Ca4Mn3SnO12 in P21/c
functional: r2SCAN+U
theoretical VBM–CBM gap: 0.83 eV

Ru(SeO3)2 in P-1
functional: r²SCAN
remark: the magnetic order is undecided
magnetization M: 0.00 μ_B/atom

tetragonal Ga₃K in #119
functional: r²SCAN
density ρ: 4.33 g/cm³
formation energy with respect to competing phases: -29 meV per atom
cohesive energy: 2.57 eV atom⁻¹

orthorhombic F₃OPa in #62
functional: r2SCAN+rVV10
magnetization M: 0.00 μ_B/atom

monoclinic AsB₂BiO₆ in #4
functional: HSE06, of the electrons alone, at long wavelengths
refractive index n: 1.470
birefringence: 0.010

tetragonal Au₂BaSi₂ in #139
functional: r²SCAN
formation energy from the elements: -0.47 eV atom⁻¹

ScBr2Cl in C2/m
functional: r2SCAN+rVV10
theoretical VBM–CBM gap: 3.20 eV

rhombohedral Cr₃FeHf₂ in #166
functional: GGA-PBE
V/N: 14.6 Å³/atom

monoclinic B₄C₂Lu₂O₁₂ in #5
functional: r²SCAN
theoretical VBM–CBM gap: 3.99 eV

monoclinic Ba₂CoO₆Ru in #12
functional: r2SCAN+U
largest local moment: 2.87 Bohr magnetons
magnetization: 0.00 T
energy of the lowest non-ferromagnetic order relative to the ferromagnetic state: -87 meV per magnetic atom

K2CrHCl4 in P4/mmm
functional: r2SCAN+U
density ρ: 2.30 g/cm³

orthorhombic OV in #59
functional: r2SCAN+U
formation energy from the elements: -2.12 eV atom⁻¹
measured: OV (face-centred cubic, Fm-3m): formation enthalpy -431.8 kJ/mol (298 K)

tetragonal CuFeSe₂ in #111
functional: GGA-PBE
density ρ: 5.54 g/cm³
formation energy with respect to competing phases: 32 meV per atom
cohesive energy: 3.66 eV atom⁻¹
total DOS at the Fermi energy: 0.07 per eV per atom
measured: CuFeSe2 (eskebornite, Pm-3m): density 5.44 g/cm³ (calculated from X-ray cell)

monoclinic Cu₂LiO₄V in #7
functional: r²SCAN
formation energy from the elements: -1.75 eV atom⁻¹

MgNiO2 in P4/mmm
functional: GGA-PBE
density ρ: 5.10 g/cm³
formation energy with respect to competing phases: 74 meV per atom
cohesive energy: 4.81 eV atom⁻¹

orthorhombic FeO₅Rb₂V in #19
functional: r²SCAN
magnetization M: 0.00 μ_B/atom

hexagonal Au₃RbS₂ in #194
functional: r2SCAN+rVV10
V/N: 32.0 Å³/atom

orthorhombic B₁₀C₃Gd₂Hf₅ in #65
functional: r²SCAN
density ρ: 10.20 g/cm³
formation energy with respect to competing phases: 116 meV per atom
cohesive energy: 7.03 eV atom⁻¹
total DOS at the Fermi energy: 0.28 per eV per atom

alabandite (MnS)
functional: GGA-PBE
theoretical E_g^dir: 1.10 eV

orthorhombic AgBiK₂ in #63
functional: r2SCAN+rVV10
density ρ: 4.72 g/cm³
formation energy with respect to competing phases: -17 meV per atom
cohesive energy: 2.29 eV atom⁻¹

orthorhombic BaH₂Si in #62
functional: HSE
theoretical E_g^dir: 0.37 eV

trigonal BiI₃Rb₄Sn in #164
functional: r2SCAN+rVV10
V/N: 44.5 Å³/atom

tetragonal AgInTe₄Zn₂ in #121
functional: r2SCAN+rVV10
bulk modulus B_0: 48 GPa

monoclinic HfN₄TiZn₂ in #7
functional: HSE
theoretical VBM–CBM gap: 2.73 eV